Computed values

When a sheet of CdGeBr2Cl4 is calculated with DFT-PBEsol (remark: doubtful: the cell and its end members may not have kept one structure), the E<sub>mix</sub> (reference: CdGeBr<sub>6</sub> and CdGeCl<sub>6</sub> sheets of the same type) is 1.875 meV atom⁻¹.